Simulation summary

[PBEsol on HSE06 geometries] GaAs, Ga antisite on the As site, charge +1, spin 3/2, about Td symmetry, nucleus: As with 4 Ga at 2.44 to 2.47 Å, 4.03 Å from the atom with the most spin, mean of 12 alike (remark: the ground state is unsure; the isotropic part lacks core polarization; in a test radical the isotropic part was over 25% off the all-electron value): ⁷⁵As isotropic hyperfine coupling constant a_iso = 9.69 MHz, axial hyperfine interaction parameter b for ⁷⁵As (where A∥ = a + 2b) = 6.26 MHz
[r2SCAN on HSE06 geometries] 4H-SiC (space group P63mc), As on Si's site next to O on C's site, 4H polytype, charge +2, spin 1/2, on the hexagonal site of C and the quasi-cubic site of Si, about Cs symmetry, nucleus: As with 3 C at 1.90 Å, part of the defect and with the most spin (remark: the isotropic part lacks core polarization; in a test radical the isotropic part was over 25% off the all-electron value): ⁷⁵As isotropic hyperfine coupling constant a_iso = 1013 MHz, axial hyperfine interaction parameter b for ⁷⁵As (where A∥ = a + 2b) = 197 MHz
[DD-PBE0 on HSE06 geometries] alpha-quartz SiO2 (space group P3221, trigonal), As-Al pair (As_Si–Al_Si), charge +1, spin 1/2, about C1 symmetry, nucleus: As with 4 O at 1.65 to 1.68 Å, part of the defect, 4.05 Å from the atom with the most spin (remark: HSE06, which gave the structure, may spread the hole too far; the isotropic part lacks core polarization): ⁷⁵As isotropic hyperfine coupling constant a_iso = -0.69 MHz, axial hyperfine interaction parameter b for ⁷⁵As (where A∥ = a + 2b) = 0.20 MHz
[hybrid DFT (HSE06)] Si, C-As pair (C_i–As_Si), charge 0, spin 1/2, about Cs symmetry, nucleus: As with 1 C at 1.90 Å and 2 Si at 2.34 Å, part of the defect, 1.9 Å from the atom with the most spin (remark: sensitive to the k-mesh; the isotropic part lacks core polarization; in a test radical the isotropic part was over 25% off the all-electron value): ⁷⁵As isotropic hyperfine coupling constant a_iso = -23.9 MHz, axial hyperfine interaction parameter b for ⁷⁵As (where A∥ = a + 2b) = -5.17 MHz
[hybrid DFT (HSE06)] C (space group Fd-3m), As on C's site next to a vacancy of C, charge +1, spin 1, about D3d symmetry, nucleus: As with 6 C at 2.02 Å, part of the defect, 2.02 Å from the atom with the most spin (remark: the isotropic part lacks core polarization; in a test radical the isotropic part was over 25% off the all-electron value): ⁷⁵As isotropic hyperfine coupling constant a_iso = -255 MHz, axial hyperfine interaction parameter b for ⁷⁵As (where A∥ = a + 2b) = 4.54 MHz
[r2SCAN on HSE06 geometries] wurtzite AlN (space group P63mc), As on Al's site, charge +1, spin 1/2, about Cs symmetry, nucleus: As with 4 N at 1.92 to 2.04 Å, part of the defect, 2.04 Å from the atom with the most spin (remark: this charge is never the stable one; the isotropic part lacks core polarization; in a test radical the isotropic part was over 25% off the all-electron value): ⁷⁵As isotropic hyperfine coupling constant a_iso = 5371 MHz, axial hyperfine interaction parameter b for ⁷⁵As (where A∥ = a + 2b) = 19.0 MHz